Computed values

With r²SCAN ΔSCF on r²SCAN+rVV10 geometries, we obtain for a surface O atom (bonded to H and Hf, and to C of the adsorbate; 0.8 Å above the adsorbate-free surface's top heavy atom) beside intact adsorbed HCHO on amorphous HfO2 with 6.7 OH per nm² (coverage 0.84 per nm²) (remark: its lab check passed, but had no case like this; one small patch, and a learned potential made the glass; at best metastable, as a reacted form is lower; a bond of the surface opens) an O 1s core-level binding energy (CLBE, from the surface's pre-adsorption vacuum level, aligned to one measured peak) of 538.43 eV, an O 1s chemical shift referenced to the substrate's own O 1s line of 4.08 eV, an initial-state term of ΔEB(O 1s) relative to the substrate line of 2.43 eV and a core-hole screening contribution to the O 1s BE shift relative to the substrate signal of 1.65 eV.
Calculations on a surface O atom (bonded to Si, and to Ru of the adsorbate; accepting an H bond from O; 0.5 Å below the adsorbate-free surface's top heavy atom) beside the adsorbed product of the step O-Ru(C5H5)* + O3 → O-Ru(C5H5O3)* (earlier: RuCp2 binds at O-H and loses Cp as CpH) on silanol-terminated SiO2 (α-cristobalite, (101) face) with 4.9 single ≡Si–OH sites per nm² (at a coverage of 0.61/nm²) with PBEsol ΔSCF on r²SCAN+rVV10 geometries (remark: its lab check passed, but had no case like this; the product may have lower forms) yield an O 1s core-level binding energy (CLBE, from the surface's pre-adsorption vacuum level, aligned to one measured peak) of 536.32 eV and an O 1s chemical shift referenced to the substrate's own O 1s line of -1.63 eV.